## Ag2Zn (#139), +2.4% biaxial strain in the (100) plane
r2SCAN results
remark: without LO-TO splitting
highest-frequency Γ mode without LO–TO splitting: 163 cm⁻¹